Calculated properties

## GaF3(01-12) at its fivefold site, top Ga atom (originally bonded to 5 F) carrying 2 Me2amd (the surface has 2 F fewer; Me2amd = N,N'-dimethylacetamidinate), periodic surface cell, 2.01 nm² in area
r²SCAN+rVV10 results
remark: a state may be metastable
Ga Bader charge: 2.03 e
Σq_Bader over the ligands: -0.82 e
displacement of the Ga atom toward the vacuum: 1.14 Å
shortest bond distance from the Ga atom to the surface: 1.90 Å
number of surface atoms still bonded to the Ga atom: 3